Computed values

According to r2SCAN+rVV10, a complex of one oxygen vacancy and 2 hydrogen atoms near the interface of amorphous Al₂O₃ on single-layer WSe₂ (at a depth of 1.7 Å in amorphous Al₂O₃ from interface 1) (remark: one site in one model; a metastable level in HSE06; includes a wider rearrangement of the stack; the same calculation in HSE06 missed its lab check) has a transition level above valence band of monolayer WSe2 (+2/+1) of 1.12 eV.